Calculated properties

Within rev-vdW-DF2, the band of the antisymmetric Si-O stretch of OH bonded to Si (mixed with the bend of OH bonded to Si; one mode per cell) at the reacting site after the step O-H* + SiMe3Cl → O-SiMe3* + HCl on OH-terminated amorphous SiO2 (4.1 OH nm⁻²) (in-plane cell area of 1.5 nm²) (remark: one small patch, and a learned potential made the glass; the product may have lower forms) is found to have an average length of the bonds undergoing the stretching vibration of 1.617 Å.
The band of the symmetric C-H stretch of CH3 bonded to In (one mode per cell) at the reacting site after the step InMe3 → InMe2* + Me* on clean Mo(110) (in-plane cell area of 1.1 nm²) was studied in rev-vdW-DF2 (remark: the product may have lower forms), where its average length of the bonds undergoing the stretching vibration equals 1.099 Å.
Within DFT (PBEsol), the band of the Si-H stretch of SiH bonded to Ge and two Si (one mode per cell) at the reacting site after the step SiH2Cl2(g) → SiH2Cl* + Cl* (at two bonded surface atoms (bare Si and bare Ge)) on H/Si(110) (H-capped everywhere but the reacting site) (in-plane cell area of 1.3 nm²) (remark: the product may have lower forms) is found to have an average length of the bonds undergoing the stretching vibration of 1.508 Å.
Within rev-vdW-DF2, the band of the antisymmetric C-H stretch of CH3 bonded to N (the 2nd highest in wavenumber of 3 such; 2 modes per cell) at the reacting site after the step SiMe2(NMe2)2 → SiMe2(NMe2)* + NMe2* on bare monoclinic HfO2 (-111) slab (in-plane cell area of 1.3 nm²) (remark: the product may have lower forms) is found to have an average length of the bonds undergoing the stretching vibration of 1.104 Å.
The band of the O-H stretch of hydrogen-bonded OH bonded to two Al and Ru (one mode per cell) at the reacting site after the step Ru(chd)(CO)3 → Ru(chd)(CO)2* + CO (chd = 1,3-cyclohexadiene) on (0001)-oriented α-Al2O3 with a hydroxylated surface (15.3 bridging OH sites/nm²) (in-plane cell area of 1.4 nm²) was studied in r2SCAN+rVV10 (remark: the product may have lower forms), where its average length of the bonds undergoing the stretching vibration equals 0.981 Å, its Cartesian harmonic force constant k coupling the two atoms along their bond equals 41.0 eV/Å² and its H-bond length d(H···O) equals 2.06 Å.
Within rev-vdW-DF2, the band of the free N-H stretch of hydrogen-bonded NH2 bonded to Hf and Si (one mode per cell) at the reacting site after the step N-HfCl2(NH2)* + NH3 → N-HfCl(NH2)2* + HCl (earlier: HfCl4 binds at N-H and loses Cl as HCl, then NH3 replaces the grafted group's Cl with NH2, releasing HCl) on (0001) face of beta-Si3N4 carrying 6.0 NH2 sites and 6.0 NH sites per nm² (in-plane cell area of 1.5 nm²) (remark: the product may have lower forms) is found to have an average length of the bonds undergoing the stretching vibration of 1.029 Å.
The band of the C-C stretch of CH bonded to two C and Ru (mixed with the bend of CH bonded to two C and Ru; the 2nd highest in wavenumber of 4 such; 2 modes per cell) at the reacting site after the step RuCp2 → Ru(C5H5)* + C5H5* on Ru(0001) surface with a (2×2) overlayer of O in hcp hollows at 0.25 ML coverage (in-plane cell area of 1.0 nm²) was studied in rev-vdW-DF2 (remark: another conformer than in r2SCAN+rVV10; the product may have lower forms), where its average length of the bonds undergoing the stretching vibration equals 1.454 Å.